First-principles data

tetragonal CaIr2SiGe in I4mm, No. 107, +2% biaxial strain in the (100) plane, other dimensions held
functional: DFT-PBEsol
N(E) within ~0.2 eV of EF: 0.280 states/eV per atom
strain energy Es: 12.93 meV per atom
average of the two in-plane principal stresses (tension taken as positive): 5.734 GPa

CaLiZrIn in F-43m
functional: MS2
N(E) within ~0.2 eV of EF: 0.772 states/eV per atom
mean Fermi speed: 2.322 10⁵ m/s

Cu4PtAl5 in P4/mmm, on the lattice of Ir4PtAl5
functional: DFT (LDA)
N(E) within ~0.2 eV of EF: 0.313 states/eV per atom

hexagonal SrPdSb in P-6m2, No. 187, +1% uniaxial strain along [1-100]
functional: DFT (LDA)
N(E) within ~0.2 eV of EF: 0.503 states/eV per atom
mean Fermi speed: 5.846 10⁵ m/s
strain energy Es: 0.820 meV per atom
tension-positive uniaxial stress: 0.994 GPa

trigonal HfNbS2Te2 in P3m1, No. 156
functional: r2SCAN+rVV10
N(E) within ~0.2 eV of EF: 0.571 states/eV per atom

tetragonal LaTiBN in P4/nmm, No. 129
functional: r2SCAN+SOC
N(E) within ~0.2 eV of EF: 0.486 states/eV per atom
largest atomic spin magnetic moment: 1.027 Bohr magnetons
maximum absolute local orbital moment: 0.011 Bohr magnetons

tetragonal Sb2GeS in I-42d, No. 122
functional: DFT-HSE06
N(E) within ~0.2 eV of EF: 0.450 states/eV per atom

LaRu2GeP in I4mm, +1% biaxial strain in the (001) plane
functional: BLYP
N(E) within ~0.2 eV of EF: 0.439 states/eV per atom

trigonal NbWC in P3m1, No. 156
functional: BEEF-vdW
N(E) within ~0.2 eV of EF: 0.375 states/eV per atom
mean Fermi speed: 6.150 10⁵ m/s
unscreened plasma energy averaged over polarisation directions: 5.547 eV
Drude ħω_p (ab-plane component): 5.332 eV
Drude plasma energy ħω_p along the c axis: 5.953 eV
directionally averaged resistivity–mean free path product: 10.73 10⁻¹⁶ Ω m²

Nb3Cu in Pm-3n
functional: AM05
N(E) within ~0.2 eV of EF: 1.329 states/eV per atom

tetragonal FePt2Hg in P4/mmm, No. 123
functional: DFT-HSE06
N(E) within ~0.2 eV of EF: 0.265 states/eV per atom
near-EF spin polarization: -35.66 %
largest atomic spin magnetic moment: 3.713 Bohr magnetons

orthorhombic Nb5Ag in Cmmm, No. 65, +1.5% uniaxial strain along [100]
functional: DFT-PBEsol
N(E) within ~0.2 eV of EF: 0.949 states/eV per atom
strain energy Es: 1.876 meV per atom
tension-positive uniaxial stress: 2.491 GPa